{"formula": "amorphous indium-gallium oxide (1:2 In:Ga)", "case": "Ga atom (bonded to 4 O; 3.76 Å from the defect) at an O vacancy (charge +2; the missing O was bonded to 2 In and 1 Ga; nearest metals In at 2.1 Å, Ga at 2.2 Å, In at 2.5 Å, In at 2.9 Å and In at 3.1 Å)", "xc": "DFT-r2SCAN", "remark": "not checked against measurements; a learned potential made the glass; includes a lasting rearrangement of the glass; without the cell's charged background, about 0.2 eV higher per unit of positive charge; with the core hole its sign may differ", "initial-state Ga 1s core-level shift (CLS) from the mean Ga binding energy in the defect-free film [eV]": 0.15, "initial-state contribution to the Ga 1s binding energy shift, referenced to the same atom with no defect present [eV]": -0.03}
{"formula": "amorphous gallium-zinc oxide (2:1 Ga:Zn)", "case": "Ga atom (bonded to 4 O; 3.87 Å from the defect) at an O vacancy holding one H (charge -1; as H on metal; the missing O was bonded to 3 Ga; nearest metals Ga at 1.7 Å, Ga at 1.8 Å, Ga at 2.2 Å, Zn at 2.9 Å and Ga at 3.1 Å)", "xc": "DFT-r2SCAN", "remark": "not checked against measurements; a learned potential made the glass; metals trap two of the electrons; without the cell's charged background, about 0.2 eV higher per unit of positive charge; with the core hole its sign may differ", "initial-state Ga 1s core-level shift (CLS) from the mean Ga binding energy in the defect-free film [eV]": -0.09, "initial-state contribution to the Ga 1s binding energy shift, referenced to the same atom with no defect present [eV]": -0.14}
{"formula": "amorphous Ga-Zn oxide (Ga:Zn = 5:1)", "case": "Ga atom (bonded to 5 O; 3.24 Å from the defect) at an O vacancy with one H 2.8 Å away (charge -1; as H on metal; the missing O was bonded to 3 Ga; the metals nearest to the vacant site are Ga at 1.5 Å, Ga at 1.6 Å, Ga at 2.3 Å, Ga at 2.9 Å and Ga at 3.1 Å)", "xc": "DFT-r2SCAN", "remark": "not checked against measurements; a learned potential made the glass; metals trap two of the electrons; without the cell's charged background, about 0.2 eV higher per unit of positive charge; with the core hole its sign may differ", "initial-state Ga 1s core-level shift (CLS) from the mean Ga binding energy in the defect-free film [eV]": -0.14, "initial-state contribution to the Ga 1s binding energy shift, referenced to the same atom with no defect present [eV]": -0.23}
{"formula": "amorphous In-Ga oxide (In:Ga = 1:5)", "case": "Ga atom (bonded to 5 O; 3.42 Å from the defect) at an O vacancy with two H 3.9 and 4.1 Å away (charge 0; as two H on metals; the missing O was bonded to 3 Ga; the metals nearest to the vacant site are Ga at 2.1 Å, Ga at 2.1 Å, Ga at 2.8 Å, Ga at 2.9 Å and Ga at 2.9 Å)", "xc": "DFT-r2SCAN", "remark": "not checked against measurements; a learned potential made the glass; includes a lasting rearrangement of the glass; with the core hole its sign may differ", "initial-state Ga 1s core-level shift (CLS) from the mean Ga binding energy in the defect-free film [eV]": -0.29, "initial-state contribution to the Ga 1s binding energy shift, referenced to the same atom with no defect present [eV]": -0.42}